Simulation summary

formula, system, method, remark, "Pt 4f7/2 binding energy (referenced to the Fermi level, calibrated to one measured line) [eV]", Pt 4f7/2 core-level shift with respect to the substrate line [eV], initial-state contribution to the substrate-referenced platinum 4f7/2 binding-energy shift [eV], ΔBE_final(Pt 4f7/2) vs. substrate peak [eV]
bare Pt(111), "surface Pt atom (bonded to 9 Pt, and to Ga of the adsorbate; level with the adsorbate-free surface's top heavy atom; one of 3 alike) beside the adsorbed product of the step GaMe3 → GaMe2* + Me*, coverage 0.94 per nm²", r²SCAN ΔSCF on r²SCAN+rVV10 geometries, "its lab check passed, but had no case like this; the program warned about the relaxation's electronic state; the product may have lower forms", 70.90, -0.17, -0.38, 0.21